First-principles data

Formula & Space group & Case & Functional & Remark & Result \\
\hline
Cd3HgZn2Te6 & Pm & Cl substituting for Te (next to 1 Cd and 3 Zn), 1 in 12 & r2SCAN & - & substitution energy 0.60 eV \\
Hf2NbTe6 & - & neutral vacant Te site (next to 3 Hf) in a sheet, relative to the pure elements, supercell of 27 atoms & r2SCAN+D3(BJ)-ATM & - & formation energy E_f 2.43 eV \\
GaB4P5 & No. 160 & neutral H interstitial, relative to the pure elements, supercell of 30 atoms & HSE06 & doubtful: it includes the strain energy of another functional's geometry & formation energy E_f 2.00 eV \\
In2HfO5 & - & (001)-cut slab, film thickness ~11 Å, plane indexed on the ordered lattice, V replacing the outermost In atoms & r2SCAN & - & magnetic moment per atom 0.25 μB per atom \\